{"formula": "orthorhombic Bi2CaO4", "sg": "No. 62", "xc": "r2SCAN meta-GGA", "bismuth 6s occupation number per atom": 1.7, "band center ε_6s − E_VBM of occupied Bi states [eV]": -8.68, "bismuth 6p occupation number per atom": 1.4, "band center ε_6p − E_VBM of occupied Bi states [eV]": -4.10, "oxygen 2p occupation number per atom": 5.1, "band center ε_2p − E_VBM of occupied O states [eV]": -2.73}
{"formula": "monoclinic PrCe2Tl3S6", "sg": "No. 12", "xc": "r2SCAN+rVV10", "electron effective mass mn* (density of states) [m_0]": 7.8, "effective conduction band density of states (300 K) [cm⁻³]": 5.4e+20, "energy separation to the next conduction band of the same spin [eV]": 0.00, "spin splitting between the conduction band edges [eV]": 0.31, "hole DOS mass mdh [m_0]": 13, "valence-band effective DOS at 300 K [cm⁻³]": 1.2e+21}
{"formula": "orthorhombic Ga6Mg2Sr", "sg": "No. 71", "xc": "r2SCAN meta-GGA", "ratio of absorption cross-section to particle volume for a small sphere suspended in water at wavelengths of 400 to 700 nm [μm²/μm³]": 9.3, "ratio of absorption cross-section to particle volume for a small sphere suspended in water at wavelengths of 700 to 1350 nm [μm²/μm³]": 4.7}
{"formula": "SrAu3In6", "sg": "P21/m", "xc": "r2SCAN meta-GGA", "shortest Au–In bond length [Å]": 2.76, "shortest Sr–In bond length [Å]": 3.33}
{"formula": "orthorhombic CoMnAs", "sg": "No. 62", "xc": "r2SCAN meta-GGA", "11 component of the elastic stiffness tensor in Voigt notation [GPa]": 142, "12 component of the elastic stiffness tensor in Voigt notation [GPa]": 37.5, "13 component of the elastic stiffness tensor in Voigt notation [GPa]": 45.9, "22 component of the elastic stiffness tensor in Voigt notation [GPa]": 168, "23 component of the elastic stiffness tensor in Voigt notation [GPa]": 65.5, "33 component of the elastic stiffness tensor in Voigt notation [GPa]": 236}
{"formula": "cubic AlVCo2", "sg": "No. 225", "xc": "r2SCAN+SOC", "m_orb(Co) for M ∥ a [μ_B]": 0.022, "m_orb(V) for M ∥ a [μ_B]": 0.010}
{"formula": "Zr6CrAl2", "sg": "P-62m", "xc": "r2SCAN+SOC", "MAE density [MJ/m³]": 0.041, "MAE [meV per magnetic atom]": 0.049}
{"formula": "rhombohedral Pu3NaRb2O12", "sg": "No. 166", "xc": "r2SCAN+U", "average partial charge on rubidium by Bader partitioning [e]": 0.93, "average partial charge on sodium by Bader partitioning [e]": 0.90, "average partial charge on plutonium by Bader partitioning [e]": 2.81, "average partial charge on oxygen by Bader partitioning [e]": -0.93}